Calculated properties

## Pb4Se3Te(100) surface (C2/m), 14.3 Å thick film
DFT (PBEsol) results
remark: doubtful: the cells may differ in a second way, such as a distortion that only some of them made, so their differences needn't come from the stated change
electron affinity: 4.37 eV

## ilmenite CdTiO3 (R-3), (10-11) surface, 4.3 Å film
DFT (PBEsol) results
electron affinity: 3.53 eV

## Hg4CdSeTe4(11-20) surface (R3m), 4.6 Å thick film
PBE+D3(BJ) results
electron affinity: 3.27 eV

## Ga3Al2As4Sb(010) surface (Imm2), 6.2 Å thick film
r2SCAN meta-GGA results
electron affinity: 4.81 eV

## trigonal tellurium(0001) surface, 5.9 Å thick film
MS2 results
electron affinity: 5.23 eV
experimental value: Te (P3121): electron affinity 4.44 eV (298 K)

## cotunnite-type calcium dihydride(010) surface, 5.3 Å thick film
HSE06@PBE results
electron affinity: 0.88 eV

## Cr3AlO4Cl4, neutral vacant Cr site (6-fold site) in a sheet, periodic cell with 24 atoms
HSE06 hybrid DFT results
remark: doubtful
electron affinity: 6.60 eV

## PbSnSTe(11-20) surface (R3m), 6.5 Å thick film
WC results
electron affinity: 4.05 eV

## scandium copper indium oxide ScCu3In2O6 (C2/m), (010) surface plane, 14.8 Å thick film
HSE06 hybrid DFT results
electron affinity: 3.06 eV

## Mg4ZnO5 (C2/m), (100) surface, 8.6 Å film
r2SCAN meta-GGA results
electron affinity: 4.00 eV

## wurtzite carborundum(10-10) surface, slab thickness 13.4 Å, H-passivated
DFT (PBE) results
electron affinity: 2.30 eV

## NaSbTe2 (R-3m), (11-20) surface, 6.5 Å film
DFT (PBEsol) results
electron affinity: 4.19 eV

## potassium indium sulfide KInS2 (R-3m), (11-20) surface plane, 3.9 Å thick film
PBE0@PBE results
electron affinity: 2.05 eV

## zirconium titanate(100) surface (Pmn21), 3.9 Å thick film
HSE03 results
electron affinity: 2.85 eV

## GeSiO4(010) surface (Pc), 15.3 Å thick film
DFT (PBEsol) results
electron affinity: 5.12 eV

## RbLuOS(11-20) surface (R3m), 7.4 Å thick film
HSE06@PBE results
electron affinity: 1.62 eV

## Ge (P43212), (001) surface, 8.9 Å film, hydrogen-capped
HSE06 hybrid DFT results
electron affinity: 3.55 eV

## galena (PbS) (Fm-3m), (110) surface, 18.8 Å film
r²SCAN+rVV10 results
electron affinity: 4.04 eV
experimental value: PbS (Fm-3m): electron affinity 4.6 eV (300 K)

## Si2CGe(11-20) surface (P63mc), 6.9 Å thick film
optB88-vdW results
electron affinity: 3.99 eV

## rutile-type silicon(IV) oxide(100) surface, 12.7 Å thick film
r2SCAN meta-GGA results
electron affinity: 3.35 eV
experimental value: SiO2 (amorphous): electron affinity 0.9 eV (298 K)

## indium aluminum phosphide InAlP2 (Pmc21), (110) surface plane, 10.4 Å thick film
DFT (PBEsol) results
electron affinity: 3.96 eV

## 3R-MoSSe (R3m), sheet, 1 layer
rVV10 results
remark: doubtful
electron affinity: 3.90 eV

## TeO2 (P212121), (010) surface, 9.9 Å film
DFT (PBEsol) results
electron affinity: 2.75 eV

## Cu2InAlO4 (C2/m), (010) surface, 7.6 Å film
DFT (PBEsol) results
electron affinity: 4.37 eV

## SnGeO4 (I41md), (110) surface, 9.2 Å film
DFT (PBE) results
electron affinity: 6.45 eV

## rhombohedral tetraaluminium tricarbide(11-20) surface, 6.7 Å thick film
BLYP results
electron affinity: 2.81 eV

## monoclinic GaAlO3(110) surface, 11.6 Å thick film
DFT (PBEsol) results
electron affinity: 3.94 eV

## GaAlAs2 (R3m), (11-20) surface, 4.0 Å film
r2SCAN meta-GGA results
electron affinity: 3.61 eV

## hafnium zirconium selenide Hf2ZrSe6 (P-31m), ultrathin sheet, 1L nanosheet
PBE+D3(BJ) results
electron affinity: 5.03 eV

## Si3GeSn2(11-20) surface (P3m1), slab thickness 6.1 Å, H-passivated
r2SCAN meta-GGA results
electron affinity: 3.32 eV

## yttrium aluminum nitride YAl2N3 (Cmc21), (110) surface plane, 15.0 Å thick film
DFT-LDA results
electron affinity: 1.87 eV

## bismuth sulphide (R-3m), ultrathin sheet, 2L
HSE06@PBE results
electron affinity: 5.13 eV